Computed values

crystal	space group	case	functional	remark	result	observed
Ga4VO8	C2/m	Si substituting for Ga (4-fold site), 1 in 8	HSE06	doubtful	theoretical widest gap near the Fermi level 1.306 eV	-
ilmenite CdSnO3	R-3, No. 148	neutral Cd-site vacancy (VCd), calculated in a cell of 40 atoms	AM05	-	theoretical widest gap near the Fermi level 1.405 eV; theoretical gap between filled and empty levels 0.000 eV	undoped CdSnO3 (ilmenite, R-3): band gap = 3.07 eV
KF (potassium fluoride)	Pm-3m, No. 221	O substitutional on F (OF), substituted fraction x = 1/16	HSE06	-	theoretical widest gap near the Fermi level 4.303 eV; theoretical gap between filled and empty levels 2.518 eV; net spin moment of the cell 1 μB; largest spin moment on one atom 0.939 μB	undoped KF (Fm-3m): band gap = 11.0 eV
Zn2HfO4 (zinc hafnium oxide)	C2/m, No. 12	-	HISS	-	theoretical widest gap near the Fermi level 5.509 eV; theoretical gap between filled and empty levels 5.509 eV	-
Ga7P4As2Sb	Cm	neutral Ga vacancy (site 2 of 7), 42-atom cell	HSE12	doubtful: the moment doesn't fit the electron count, so bands are partly filled on this k-mesh	theoretical widest gap near the Fermi level 0.408 eV; theoretical gap between filled and empty levels 0.000 eV; net spin moment of the cell 2 μB; largest spin moment on one atom 0.386 μB	-
Cd6S5Se	R3, No. 146	-	r²SCAN+D4	-	theoretical widest gap near the Fermi level 1.548 eV; theoretical gap between filled and empty levels 1.548 eV	-
YGaO3	C2/c	-	HSE06	-	theoretical widest gap near the Fermi level 5.063 eV; theoretical gap between filled and empty levels 5.063 eV	-
Sn2GeSi3N8	C2/m, No. 12	Pb substitutional on Ge (PbGe), substituted fraction x = 1/4	HSE06	-	theoretical widest gap near the Fermi level 2.142 eV; theoretical gap between filled and empty levels 2.142 eV	-
Ga8Te3Se5	Pm	-	LDA	-	theoretical widest gap near the Fermi level 0.404 eV; theoretical gap between filled and empty levels 0.404 eV	-
pyrochlore La2Sn2O7	-	Fe substitutional on Sn (FeSn), substituted fraction x = 1/8	DD-RSH-CAM	doubtful	theoretical widest gap near the Fermi level 3.105 eV	undoped La2Sn2O7 (cubic, Fd-3m): optical gap = 3.93 eV (hydrothermal powder, 13 nm crystallites, from absorption edge, UV-vis diffuse reflectance)
Cu2ZnSiS4	Pmn21	Sc substituting for Zn, 1 in 4	evGW0@r²SCAN	-	theoretical widest gap near the Fermi level 1.787 eV	undoped Cu2ZnSiS4 (orthorhombic, wurtzite-derived, Pmn21): band gap = 3.04 eV
BaSiSe3	C2/m	-	HSE06	-	theoretical widest gap near the Fermi level 3.088 eV; theoretical gap between filled and empty levels 3.088 eV	-
Sn2OF5	C2/m, No. 12	S substitutional on O (SO), substituted fraction x = 1/4	HSE06	-	theoretical widest gap near the Fermi level 3.400 eV; theoretical gap between filled and empty levels 3.400 eV	-
RbAg3Se2 (rubidium silver selenide)	P-3m1, No. 164	Br substitutional on Se (BrSe), substituted fraction x = 1/12	DD-r²SCANH	doubtful	theoretical widest gap near the Fermi level 1.500 eV	-
K2NaSbO4	I-4, No. 82	-	MN12-SX	-	theoretical widest gap near the Fermi level 4.464 eV; theoretical gap between filled and empty levels 4.464 eV	-
CaScCuS3	Cmcm	P substituting for S (5-fold site), 1 in 18	rev-vdW-DF2	-	theoretical widest gap near the Fermi level 0.796 eV; theoretical gap between filled and empty levels 0.000 eV	-